Computed values

Calculations on cubic BP(110) deposited on tetragonal AlGaAs₂(112) [zincblende (110)] with r²SCAN+rVV10 with HSE06 band edges yield a valence offset (film less substrate) of 0.116 eV and a conduction offset (film less substrate) of 0.317 eV. With r²SCAN+rVV10 with HSE06 band edges, we obtain for tetragonal CaHCl(001) deposited on α-Bi₂Ti₄O₁₁(100) a valence offset (film less substrate) of 0.512 eV and a conduction offset (film less substrate) of 1.88 eV. Calculations on tetragonal ZnSiAs₂(100) deposited on cubic MgAl₂O₄(100) with r²SCAN+rVV10 with HSE06 band edges yield a valence offset (film less substrate) of 4.21 eV and a conduction offset (film less substrate) of -1.37 eV. Calculations on orthorhombic PdS₂(001) deposited on cubic Ge(110), fit 2 with r²SCAN+rVV10 with HSE06 band edges yield a valence offset (film less substrate) of -0.370 eV and a conduction offset (film less substrate) of -0.135 eV. Calculations on tetragonal Si₃Ge(110) [diamond structure (100)] deposited on tetragonal TmOI(001) with r²SCAN+rVV10 with HSE06 band edges (remark: 4f levels left out) yield a valence offset (film less substrate) of 1.59 eV and a conduction offset (film less substrate) of -1.60 eV. Calculations on rhombohedral CaPdF₆(112̄0) deposited on tetragonal Ba₂ZrO₄(001) with r²SCAN+rVV10 with HSE06 band edges yield a valence offset (film less substrate) of -2.88 eV and a conduction offset (film less substrate) of -3.05 eV. Calculations on C2/c SrSiO3(10-1) on R-3 SbI3(0001) with r²SCAN+rVV10 with HSE06 band edges yield a valence offset (film less substrate) of -2.39 eV and a conduction offset (film less substrate) of 1.88 eV. Calculations on orthorhombic Ba₂ZnAs₂(010) deposited on tetragonal CdZnTe₂(100) [zincblende (110)] with r²SCAN+rVV10 with HSE06 band edges yield a valence offset (film less substrate) of 0.632 eV and a conduction offset (film less substrate) of 0.219 eV. Calculations on I41/amd TiO2(101) on F-43m InP(110) with r²SCAN+rVV10 with HSE06 band edges yield a valence offset (film less substrate) of -1.82 eV and a conduction offset (film less substrate) of 0.387 eV. With r²SCAN+rVV10 with HSE06 band edges, we obtain for Pm-3m CsCl(110) on R-3c Al2O3(0001) a valence offset (film less substrate) of 0.312 eV and a conduction offset (film less substrate) of -1.30 eV. Calculations on cubic SiGe(110) deposited on orthorhombic RuP₂(010) with r²SCAN+rVV10 with HSE06 band edges yield a valence offset (film less substrate) of 0.435 eV and a conduction offset (film less substrate) of 0.397 eV. Calculations on half-Heusler YNiSb(110) deposited on tetragonal CuInS₂(110) with r²SCAN+rVV10 with HSE06 band edges yield a valence offset (film less substrate) of 0.749 eV and a conduction offset (film less substrate) of -0.0389 eV. Calculations on I-42d CuGaTe2(110) on Immm CsS(011) with r²SCAN+rVV10 with HSE06 band edges yield a valence offset (film less substrate) of 0.296 eV and a conduction offset (film less substrate) of -1.21 eV. Calculations on monoclinic Y₂SiO₅(101̄) deposited on monoclinic HgCdO₂(100) with r²SCAN+rVV10 with HSE06 band edges yield a valence offset (film less substrate) of -0.615 eV and a conduction offset (film less substrate) of 4.09 eV. With r²SCAN+rVV10 with HSE06 band edges, we obtain for tetragonal Ag₄SiO₄(111) deposited on rhombohedral CaCN₂(011̄2) a valence offset (film less substrate) of -0.507 eV and a conduction offset (film less substrate) of -3.56 eV. Calculations on cubic ErNiSb(100) deposited on tetragonal SnO(001) with r²SCAN+rVV10 with HSE06 band edges (remark: 4f levels left out) yield a valence offset (film less substrate) of 0.400 eV and a conduction offset (film less substrate) of 0.555 eV.